CuAsO4 (space group C2/c) by r2SCAN → ΔH_f -0.96 eV per atom